Calculated properties

At the GAM level, nickel incorporated on the iron sublattice in FeMnAl2 in P4/mmm (1 in 8) shows a density of states within about 0.4 eV of the Fermi energy of 0.949 states/eV per atom and a spin polarization near the Fermi level of -57.69 %. According to LDA, a neutral germanium monovacancy (site 2 of 5) in Ti4GaGe7 in C2 (48-atom cell) has a density of states within about 0.4 eV of the Fermi energy of 0.389 states/eV per atom. According to r2SCAN, a neutral Zr-on-Sb antisite in Zr6GeSb2 in P31m (27-atom cell) has a density of states within about 0.4 eV of the Fermi energy of 0.659 states/eV per atom. At the r2SCAN level, Ta5Nb2MoC8 in C2/m shows a density of states within about 0.4 eV of the Fermi energy of 0.319 states/eV per atom. At the r2SCAN level, neutral antisite palladium on the phosphorus sublattice in BaPdP in P213 (24-atom cell) shows a density of states within about 0.4 eV of the Fermi energy of 0.410 states/eV per atom. At the r2SCAN level, a neutral Si vacancy (next to 4 Si and 8 Ti) in ZrTi3V2Si6 in Pm (24-atom cell) shows a density of states within about 0.4 eV of the Fermi energy of 0.660 states/eV per atom. At the mBEEF level, rhenium incorporated on the indium sublattice in rock-salt InAs (1 in 16) (remark: doubtful) shows a density of states within about 0.4 eV of the Fermi energy of 0.435 states/eV per atom. At the MN15-L level, CaAlF6 in Fm-3m shows a density of states within about 0.4 eV of the Fermi energy of 1.027 states/eV per atom. At the HSE06 level, CeGa2 in P6/mmm (remark: doubtful: the cells may be in different spin or electronic states, so their differences needn't come from the stated change) shows a density of states within about 0.4 eV of the Fermi energy of 0.437 states/eV per atom, a spin polarization near the Fermi level of 0.86 % and a maximum local spin moment of 0.971 μB. At the r2SCAN level, a neutral chromium monovacancy in CrIr5 in Amm2 (36-atom cell) shows a density of states within about 0.4 eV of the Fermi energy of 0.896 states/eV per atom. At the vdW-DF-cx level, a neutral silicon monovacancy (next to 8 Mo, 1 Ta and 1 V) in TaVMo8Si6 in C2 (32-atom cell) shows a density of states within about 0.4 eV of the Fermi energy of 0.659 states/eV per atom. According to HSE06, lanthanum incorporated on the erbium sublattice in ErMn2Si2 in I4/mmm (1 in 5) (remark: doubtful: the cells may be in different spin or electronic states, so their differences needn't come from the stated change) has a density of states within about 0.4 eV of the Fermi energy of 0.377 states/eV per atom, a spin polarization near the Fermi level of -12.69 %, a total spin magnetic moment of the cell of 46.42 μB and a maximum local spin moment of 3.364 μB. According to r2SCAN+D3(BJ), Sr2Ga3 in C2/c has a density of states within about 0.4 eV of the Fermi energy of 0.533 states/eV per atom. At the PBEsol+D3(BJ)+SOC level, aluminum incorporated on the niobium sublattice in NbAu2 in P6/mmm (1 in 9) shows a density of states within about 0.4 eV of the Fermi energy of 0.397 states/eV per atom. At the PBEsol level, lead incorporated on the magnesium sublattice in BaMgCu2 in R-3m (1 in 8) shows a density of states within about 0.4 eV of the Fermi energy of 0.532 states/eV per atom. At the r2SCAN level, GdNiZn in P31m shows a density of states within about 0.4 eV of the Fermi energy of 0.643 states/eV per atom, a spin polarization near the Fermi level of 8.56 % and a maximum local spin moment of 6.892 μB.